DFT results

| Compound | Symmetry | Method | Bulk elastic modulus [GPa] |
|---|---|---|---|
| Ta3Nb8 intermetallic | C2/m, no. 12 | DFT-r2SCAN | 182 |